- O interstitial in amorphous InGaZnO<sub>4</sub> (cooling rate 270 K/ps), averaged over sites: HSE06 (relaxed in HSE06) (remark: a learned potential made the glass; not checked against measurements, and a related check on crystals missed) effective correlation energy U -0.54 eV